Simulation summary

Calculations on GaNaAs (C2/m, No. 12) with DFT-PBEsol yield a min. optical phonon freq. at Γ (imag. as negative) of 77.97 cm⁻¹.

With DFT-PBEsol, we obtain for InZnAg2 (R3m, No. 160) an electron-phonon resistivity at 300 K of 8.6 micro-ohm cm.

With PET-OMat-S (machine-learned potential), we obtain for half-Heusler TiPtGe (F-43m) (-1% uniaxial strain along [001]) (remark: without LO-TO splitting) a highest optical phonon frequency at Γ of 237 cm⁻¹.

Calculations on Cs2SrCaBr6 (Fm-3m) with BEEF-vdW yield a formation energy from the elements of -2.24 eV/atom.

With DFT-r2SCAN, we obtain for GaHf2Sb3 (P-4m2, No. 115) a min. optical phonon freq. at Γ (imag. as negative) of 76.37 cm⁻¹.

With DFT-PBEsol, we obtain for CuEuSF (P4/nmm, No. 129) a largest local magnetic moment (spin contribution) of 6.712 μB.

With r2SCAN+D3(BJ), we obtain for AlScCs2Te4 (C2, No. 5) a mh* (harmonic average over directions) of 0.983 m0 and a maximum phonon frequency at Γ (simulation cell) of 341.8 cm⁻¹.

With r2SCAN+D3(BJ), we obtain for AuNO2F6 (P2/m) a formation energy from the elements of -0.89 eV/atom.